Calculated properties

According to DFT (r2SCAN), Sc5S6 [C2/m] has a density of 3.31 g/cm³, an energy above competing phases of -30 meV/atom, a cohesive energy of 5.65 eV/atom and a states at Fermi level of 0.43 per eV per atom.
According to r²SCAN+rVV10, Ga3Zr2 [Fdd2] has a density of 7.32 g/cm³, an energy above competing phases of -3 meV/atom, a cohesive energy of 4.92 eV/atom and a states at Fermi level of 0.46 per eV per atom.